{"compound": "the gas-phase dissociative electron attachment e⁻ + AlCl2 → AlCl + Cl⁻", "method": "ωB97M-V//ωB97X-D3(BJ)", "remark": "not checked against measurements", "thermochemical onset at 0 K [eV]": -0.74}
{"compound": "gas-phase dissociative ionization e⁻ + BMe(NH2) → BMe + NH2⁺ + 2 e⁻", "method": "CCSD(T)//ωB97X-D3(BJ)", "remark": "not checked against measurements", "thermochemical onset at 0 K [eV]": 15.56}
{"compound": "gas-phase dissociative electron attachment e⁻ + AlMe(CF3) → Al(CF3) + CH3⁻", "method": "B2GP-PLYP-D3(BJ)//ωB97X-D3(BJ)", "remark": "not checked against measurements", "thermochemical onset at 0 K [eV]": 1.86}
{"compound": "gas-phase reaction e + BH3(PH3) → BH2(PH3) + H⁺ + 2e", "method": "CCSD(T)//ωB97X-D3(BJ)", "remark": "not checked against measurements", "thermochemical onset at 0 K [eV]": 17.51}
{"compound": "electron-attachment-induced cleavage of vapor-phase FeBr(CO)2 into neutral Fe(CO)2 and the atomic bromine anion", "method": "r2SCAN-D4//ωB97X-D3(BJ)", "remark": "not checked against measurements; the double hybrid and the other functionals disagree; a ground state's spin is unsure", "thermochemical onset at 0 K [eV]": 0.51}
{"compound": "the gas-phase dissociative ionization e⁻ + WF6(SMe2) → WF6⁺ + Me2S + 2 e⁻", "method": "r2SCAN-D4//ωB97X-D3(BJ)", "remark": "not checked against measurements", "thermochemical onset at 0 K [eV]": 13.95}
{"compound": "SnBr⁺ formation from gas-phase SnHBr (e⁻ + SnHBr → SnBr⁺ + H + 2e⁻)", "method": "PBE0-D3(BJ)//ωB97X-D3(BJ)", "remark": "not checked against measurements", "thermochemical onset at 0 K [eV]": 9.52}
{"compound": "reaction InOI(g) + e⁻ → InO⁻(g) + I(g)", "method": "ωB97M-V//ωB97X-D3(BJ)", "remark": "not checked against measurements", "thermochemical onset at 0 K [eV]": -0.12}
{"compound": "gas-phase dissociative ionization e⁻ + As(iPr)Cl2 → AsCl2⁺ + iPr + 2 e⁻", "method": "r2SCAN-D4//ωB97X-D3(BJ)", "remark": "not checked against measurements", "thermochemical onset at 0 K [eV]": 10.90}
{"compound": "gas-phase dissociative ionization e⁻ + Zr(NMe2) → Zr⁺ + NMe2 + 2 e⁻", "method": "PBE0-D3(BJ)//ωB97X-D3(BJ)", "remark": "not checked against measurements; a ground state's spin is unsure; an atom's spin-orbit lowering may be too small", "thermochemical onset at 0 K [eV]": 9.83}
{"compound": "gas-phase ion-pair formation e⁻ + AsH(OMe) → AsH⁻ + OCH3⁺ (rearranged) + e⁻", "method": "PBE0-D3(BJ)//ωB97X-D3(BJ)", "remark": "not checked against measurements", "thermochemical onset at 0 K [eV]": 9.01}
{"compound": "the gas-phase dissociative ionization e⁻ + SiMe3(O2CH) → SiMe3⁺ + O2CH + 2 e⁻", "method": "ωB97M-V//ωB97X-D3(BJ)", "remark": "not checked against measurements", "thermochemical onset at 0 K [eV]": 11.55}
{"compound": "the gas-phase dissociative electron attachment e⁻ + SiF2ClBr → SiF2Br + Cl⁻", "method": "ωB97M-V//ωB97X-D3(BJ)", "remark": "not checked against measurements", "thermochemical onset at 0 K [eV]": 1.34}
{"compound": "the gas-phase dissociative ionization e⁻ + tBuSH → StBu + H⁺ + 2 e⁻", "system": "parent molecule: tert-butanethiol", "method": "ωB97M-V//ωB97X-D3(BJ)", "remark": "not checked against measurements", "thermochemical onset at 0 K [eV]": 17.19}
{"compound": "the gas-phase dissociative ionization e⁻ + Ir(acac)(CO)2 → Ir(acac)(CO) + CO⁺ + 2 e⁻", "system": "acac: acetylacetonato", "method": "B2GP-PLYP-D3(BJ)//ωB97X-D3(BJ)", "remark": "not checked against measurements", "thermochemical onset at 0 K [eV]": 17.20}
{"compound": "the gas-phase dissociative electron attachment e⁻ + HfCp2H → HfCp2⁻ + H", "method": "PBE0-D3(BJ)//ωB97X-D3(BJ)", "remark": "not checked against measurements", "thermochemical onset at 0 K [eV]": 2.93}
{"compound": "GeCl(thf)⁻/GeCl2(thf) DEA channel (gas phase, Cl atom loss, product anion as loosely associated fragments)", "system": "thf: tetrahydrofuran", "method": "ωB97M-V//ωB97X-D3(BJ)", "remark": "not checked against measurements", "thermochemical onset at 0 K [eV]": 3.33}
{"compound": "electron-attachment-induced cleavage of vapor-phase TiCl3(OH) into neutral TiCl2(OH) and the atomic chlorine anion", "method": "ωB97M-V//ωB97X-D3(BJ)", "remark": "not checked against measurements; unsure, as CCSD(T) disagrees", "thermochemical onset at 0 K [eV]": 0.12}
{"compound": "reaction CHBrI2(g) + e⁻ → CBrI2⁻(g) + H(g)", "method": "B2GP-PLYP-D3(BJ)//ωB97X-D3(BJ)", "remark": "not checked against measurements", "thermochemical onset at 0 K [eV]": 1.48}
{"compound": "SiHCl⁺ formation from gas-phase SiHFCl (e⁻ + SiHFCl → SiHCl⁺ + F + 2e⁻)", "method": "PBE0-D3(BJ)//ωB97X-D3(BJ)", "remark": "not checked against measurements", "thermochemical onset at 0 K [eV]": 14.14}
{"compound": "gas-phase dissociative ionization e⁻ + Ru(chd)(CO) → Ru(chd) + CO⁺ + 2 e⁻", "system": "chd: 1,3-cyclohexadiene", "method": "B2GP-PLYP-D3(BJ)//ωB97X-D3(BJ)", "remark": "not checked against measurements", "thermochemical onset at 0 K [eV]": 16.54}
{"compound": "gas-phase ion-pair formation e⁻ + SiH2(NMe2) → SiH(NMe2)⁺ + H⁻ + e⁻", "method": "CCSD(T)//ωB97X-D3(BJ)", "remark": "not checked against measurements", "thermochemical onset at 0 K [eV]": 9.46}
{"compound": "gas-phase reaction e + MnI(CO)4 → Mn(CO)4 + I⁺ + 2e", "method": "PBE0-D3(BJ)//ωB97X-D3(BJ)", "remark": "not checked against measurements; includes a large, rough spin-orbit shift; a ground state's spin is unsure", "thermochemical onset at 0 K [eV]": 13.08}
{"compound": "gas-phase dissociative ionization e⁻ + CF2=CFCH=CH2 → C2F3 + C2H3⁺ + 2 e⁻", "system": "parent molecule: 1,1,2-trifluoro-1,3-butadiene", "method": "B2GP-PLYP-D3(BJ)//ωB97X-D3(BJ)", "remark": "this method's mean absolute error is over its lab check's limit", "thermochemical onset at 0 K [eV]": 13.92}
{"compound": "the gas-phase dissociative electron attachment e⁻ + MoO2I → MoOI + O⁻", "method": "PBE0-D3(BJ)//ωB97X-D3(BJ)", "remark": "not checked against measurements", "thermochemical onset at 0 K [eV]": 4.65}
{"compound": "the gas-phase dissociative ionization e⁻ + TiCl3(OtBu) → TiCl2(OtBu) + Cl⁺ + 2 e⁻", "method": "B2GP-PLYP-D3(BJ)//ωB97X-D3(BJ)", "remark": "not checked against measurements", "thermochemical onset at 0 K [eV]": 17.08}
{"compound": "gas-phase reaction e + CO2 → CO + O⁺ + 2e", "method": "r2SCAN-D4//ωB97X-D3(BJ)", "remark": "not checked against measurements", "thermochemical onset at 0 K [eV]": 19.54}
{"compound": "HfHCl2⁺ formation from gas-phase HfHCl3 (e⁻ + HfHCl3 → HfHCl2⁺ + Cl + 2e⁻)", "method": "r2SCAN-D4//ωB97X-D3(BJ)", "remark": "not checked against measurements", "thermochemical onset at 0 K [eV]": 13.01}
{"compound": "the gas-phase ion-pair formation e⁻ + Ta(NEt)H3 → TaH3⁻ + NEt⁺ (rearranged) + e⁻", "method": "ωB97M-V//ωB97X-D3(BJ)", "remark": "not checked against measurements; unsure, as CCSD(T) disagrees", "thermochemical onset at 0 K [eV]": 12.47}
{"compound": "gas-phase dissociative ionization e⁻ + SiMe2(NMe2)2 → SiMe2(NMe2)⁺ + NMe2 + 2 e⁻", "method": "r2SCAN-D4//ωB97X-D3(BJ)", "remark": "not checked against measurements", "thermochemical onset at 0 K [eV]": 9.24}
{"compound": "reaction NbOBr(g) + e⁻ → NbO⁻(g) + Br(g)", "method": "ωB97M-V//ωB97X-D3(BJ)", "remark": "not checked against measurements", "thermochemical onset at 0 K [eV]": 2.72}
{"compound": "gas-phase ion-pair formation e⁻ + 1-C4F8 → CF3CF2CFCF⁺ (rearranged) + F⁻ + e⁻", "system": "parent molecule: octafluoro-1-butene", "method": "r2SCAN-D4//ωB97X-D3(BJ)", "remark": "not checked against measurements", "thermochemical onset at 0 K [eV]": 9.38}